SOGGA11 run on ScZr4Ni5Sn5 in R3m, neutral Zr-on-Sn antisite (site 3 of 5), 45-atom cell (remark: doubtful: the average over energy may be far from the value at the Fermi level itself, and can even change the other way) finished: DOS within ~0.4 eV of E_F = 0.442 states/eV per atom
PBEsol run on Mo2GaC MAX phase in P63/mmc, Hf substituting for Mo, 1 in 16 finished: DOS within ~0.4 eV of E_F = 0.579 states/eV per atom
r2SCAN run on Co1 Ge2 Ir1 La1 in I4̄m2, No. 119, neutral Ge interstitial, 25-atom cell finished: DOS within ~0.4 eV of E_F = 0.505 states/eV per atom
AM05 run on CsCl-type cobalt aluminide, Ni substituting for Co, 1 in 16 finished: DOS within ~0.4 eV of E_F = 0.516 states/eV per atom
WC run on Cu9 Li1 Ni2 in P3̄m1, No. 164 finished: DOS within ~0.4 eV of E_F = 0.434 states/eV per atom, LiCu₃–NiCu₃ mixing energy (Pm3̄m endmembers as reference) = -20.36 meV/atom
r2SCAN run on C3 Mo1 Ti2 W1 in P1, No. 1, Ta substituting for Mo, 1 in 4 finished: DOS within ~0.4 eV of E_F = 0.350 states/eV per atom
r2SCAN+SOC run on Cr2 Ta1 in Fd3̄m, No. 227, Cu substituting for Ta, 1 in 8 finished: DOS within ~0.4 eV of E_F = 0.760 states/eV per atom
HISS run on Cu13 Ni2 in P1̄, No. 2 finished: DOS within ~0.4 eV of E_F = 0.246 states/eV per atom
PBEsol run on majindeite (Mg₂Mo₃O₈), Mn substituting for Mo, 1 in 6 (remark: doubtful: a label or description may not fit the structure that was computed) finished: DOS within ~0.4 eV of E_F = 0.071 states/eV per atom, spin polarization P close to the Fermi level = -12.01 %, net spin magnetic moment per cell = 1 μB, max. atomic spin moment m_s = 1.190 μB
HSE06 run on Co8 Nb1 Ta1 W2 in P3m1, No. 156, Ni substituting for Co (site 2 of 4), 1 in 24 finished: DOS within ~0.4 eV of E_F = 0.787 states/eV per atom
LDA run on B1 Br5 Sc2 Y2 in C2/m, No. 12, neutral Sc antisite on the Y site, 30-atom cell finished: DOS within ~0.4 eV of E_F = 0.417 states/eV per atom
HSE06 run on pyrite iridium oxide, Cd substituting for Ir, 25% Cd finished: DOS within ~0.4 eV of E_F = 0.280 states/eV per atom
PBEsol run on Ni2 Sb1 Sn1 in Pmmn, No. 59, As substituting for Sb, 1 in 8 finished: DOS within ~0.4 eV of E_F = 0.491 states/eV per atom
PBEsol run on La3Ir2 in R-3, Sr substituting for La (10-fold site), 5.56% Sr finished: DOS within ~0.4 eV of E_F = 0.744 states/eV per atom
BEEF-vdW run on Ba1 La5 Sb6 in C2/m, No. 12 finished: DOS within ~0.4 eV of E_F = 0.614 states/eV per atom
r2SCAN run on fluorite-type AuIn₂, Ga substituting for In, 1 in 16 (remark: doubtful) finished: DOS within ~0.4 eV of E_F = 0.301 states/eV per atom